[r2SCAN meta-GGA] LuxGd1−xTaO4 (x = 0.375) in P2/c, configurationally random alloy: net spin moment ms = 0.00 μ_B/atom
[r2SCAN meta-GGA] Ta5W4Pt in P4/mmm: principal EFG component Vzz at the Pt site = -17.2 ×10²¹ V/m², EFG asymmetry parameter η at the Pt site = 0.00
[r²SCAN+SOC] CrNi9In2 in P4/mmm: magnetic anisotropy constant K = -0.034 MJ/m³, magnetocrystalline anisotropy energy = -0.031 meV per magnetic atom
[r²SCAN with HSE06 band edges] Ba2TiO4 in P21/c, interstitial Ba, in the growth that favours it most (remark: further charges may be stable): E_f(q = +2, EF = E_VBM) = -5.19 eV, E_f(q = +1, EF = E_VBM) = -0.96 eV, E_f(q = 0, EF = E_VBM) = 4.43 eV
[r2SCAN meta-GGA] CaLa3Au4 in I4/mmm: size of the Au NMR quadrupolar coupling CQ = 15.8 MHz, highest pure quadrupole resonance frequency of gold = 8.57 MHz
[r2SCAN meta-GGA] SrLaPd in C2/m: principal EFG component Vzz at the Sr site = -2.65 ×10²¹ V/m², EFG asymmetry parameter η at the Sr site = 0.44, size of the Sr NMR quadrupolar coupling CQ = 19.6 MHz, highest pure quadrupole resonance frequency of strontium = 3.21 MHz, principal EFG component Vzz at the La site = -3.39 ×10²¹ V/m², EFG asymmetry parameter η at the La site = 0.72
[r2SCAN meta-GGA] Ti2PdAu in P4/mmm: θCW = 274 K
[r2SCAN meta-GGA] CsK2IrO4 in I4/mmm, 193Ir Mössbauer parameters: quadrupole splitting (QS) at the Ir site = 4.04 mm/s, principal EFG component Vzz at the Ir site = 26.2 ×10²¹ V/m², EFG asymmetry parameter η at the Ir site = 0.00
[r²SCAN+SOC] ScTi5Co6 in Immm: μ_orb of Sc (spins ∥ c) = -0.008 Bohr magnetons, orbital magnetic moment of scandium with spins along the a axis = -0.008 Bohr magnetons
[r²SCAN+rVV10] RbAuThTe3 in Cmcm: EFG asymmetry parameter η at the Rb site = 0.60, principal EFG component Vzz at the Au site = -4.25 ×10²¹ V/m², EFG asymmetry parameter η at the Au site = 0.17
[r²SCAN with HSE06 band edges] monocalcium aluminate in P2_1/m, Ca self-interstitial (Ca_i), in the growth limit that most favours this defect (remark: further charges may be stable): E_f(q = +1, EF = E_VBM) = 0.36 eV
[r2SCAN meta-GGA] Cu7Ag in C2/m: a* = 0.00
[HSE06 hybrid DFT] RhGeTe3 in R-3, Br on Te's site (remark: further charges may be stable): charge-state transition level (-/+) referenced to the VBM = 0.37 eV, charge-state transition level (-/+) under the CBM = 0.22 eV
[r²SCAN+SOC] NbFeAl2 in P4/mmm: magnetic anisotropy constant K = 0.16 MJ/m³, magnetocrystalline anisotropy energy = 0.055 meV per magnetic atom
[r2SCAN meta-GGA] MgAuZn2 in Pmmn, 197Au Mössbauer parameters: quadrupole splitting (QS) at the Au site = -0.55 mm/s, principal EFG component Vzz at the Au site = -5.06 ×10²¹ V/m², EFG asymmetry parameter η at the Au site = 0.40
[r²SCAN+SOC] Cr6CN2 in P-31m: magnetic anisotropy constant K = 0.090 MJ/m³, magnetocrystalline anisotropy energy = 0.0087 meV per magnetic atom